the gas-phase dissociation GaCl2(NMe2) → GaCl2 + NMe2 was studied in CCSD(T)//ωB97X-D3(BJ) (remark: not checked against measurements), where its D_0 equals 3.33 eV.